At the r2SCAN with HSE06 band edges level, zinc silicate-III (remark: only lower bounds) shows a Fermi-level limit for hole doping measured upward from the top of the valence band of 1.54 eV and an n-type pinning energy below the conduction band minimum of -0.54 eV.
According to r2SCAN meta-GGA, γ-manganese tetraphosphide(110) surface (outermost layer P, subsurface P and MnP and, on the other side, outermost layer P, subsurface P, P, P and MnP2) has an average surface energy of 1.39 J m⁻² and a mean tensile surface stress averaged over in-plane directions of 2.2 N/m.
At the r2SCAN meta-GGA level, PdSr2O3(110) surface (Immm) (outermost layer O, subsurface Sr2PdO2, from the bulk band edges) shows an E_vac − E_VBM of 5.0 eV.
According to r2SCAN+U, the (001) surface of Rb2CrF5 (Pnma) (ending in Rb over F) has an isotropic surface stress f (tensile positive) of 0.1 N/m.
At the HSE06 hybrid DFT level, Ag7PS6(100) surface (P213) (outermost layer AgS (out of Ag2S), subsurface Ag (out of Ag2S), Ag, Ag, 4 S, Ag, S, Ag, Ag, 2 P, Ag, Ag, S, Ag, 4 S, Ag, Ag, Ag2S and Ag2S, from the bulk band edges) shows a CBM depth below vacuum of 4.2 eV.
According to r2SCAN meta-GGA, Sn3PdSr(101) surface (I4mm) (outermost layer Sr, subsurface Sn and Sn) has an electron work function of 2.5 eV.
At the r2SCAN meta-GGA level, the (110) surface of rock-salt InSe (Fm-3m) (ending in half a plane of InSe over InSe) shows an isotropic surface stress f (tensile positive) of 2.1 N/m.
According to r2SCAN meta-GGA, Ga2PdDy(110) surface (Cmcm) (outermost layer Dy, subsurface Pd) has an electron work function of 3.0 eV.
At the r2SCAN with HSE06 band edges level, a vacancy on the selenium sublattice in Al3CuAs2Se2 (P-4m2) shows a number of unpaired spins in charge state +2 of 0.00, a number of unpaired spins in charge state 0 of 0.00, a number of unpaired spins in charge state -1 of 1 and a number of unpaired spins in charge state -2 of 0.00.
According to r2SCAN with HSE06 band edges, bromine on the sulfur site in SrS3 (strontium trisulfide) (P-421m) (site 4e at 0.18 0.68 0.47) has a (+/0) level relative to the valence band maximum of 0.77 eV, a (+/0) level's depth below the conduction band minimum of 1.82 eV, a (0/-) level relative to the valence band maximum of 1.40 eV and a (0/-) level's depth below the conduction band minimum of 1.18 eV.
At the r2SCAN+rVV10 level, a neutral vacancy on the indium sublattice in InAgSeS (Cc) (In-rich) shows an unrelaxed defect formation energy of 5.04 eV.
According to r2SCAN meta-GGA, the (101) surface of chalcopyrite CdSiAs2 (I-42d) (ending in half a plane of As over Cd) has an average surface energy of 0.74 J m⁻², a depth of empty surface states below the conduction band minimum of 0.31 eV and a mean tensile surface stress averaged over in-plane directions of 2.0 N/m.
According to HSE06 hybrid DFT, interstitial H in Y2O2(O2) (C2/m) has a (+/-) level relative to the valence band maximum of 2.26 eV and a (+/-) level's depth below the conduction band minimum of 3.49 eV.
According to r2SCAN meta-GGA, the (101) surface of ThCo2Sn2 (P4/nmm) (ending in Th over CoSn) has an isotropic surface stress f (tensile positive) of 1.3 N/m.
At the HSE06 hybrid DFT level, interstitial H in Ca2SiSe4 (Pnma) shows a (+/-) level relative to the valence band maximum of 1.95 eV and a (+/-) level's depth below the conduction band minimum of 1.51 eV.
According to r2SCAN meta-GGA, Ge3O4(110) surface (P42/mbc) (outermost layer Ge, subsurface O, from the bulk band edges) has a CBM depth below vacuum of 2.4 eV.